Simulation summary

DFT-PBEsol predicts that a Te dopant on a Sb site (site 1 of 2) in B₃PSb₂ (space group P3m1) (biaxially strained by +1% in the (0001) plane ({111} in cubic notation), substituted fraction 1/8) has a lattice parameter along the a axis of 3.580 angstrom, a unit-cell parameter c of 8.617 angstrom, a mean dopant–neighbour distance over the 4 closest atoms of 2.259 angstrom and a relative change in volume per atom of -0.420 %.